{"compound": "chalcopyrite beryllium silicon nitride", "method": "diffusion Monte Carlo on cohesion (with LDA's fixed nodes)", "DMC cohesive energy [eV atom⁻¹]": 5.85}
{"compound": "triclinic Y4Zr3O12", "space_group": "#2", "method": "diffusion Monte Carlo on cohesion (with LDA's fixed nodes)", "DMC cohesive energy [eV atom⁻¹]": 7.51}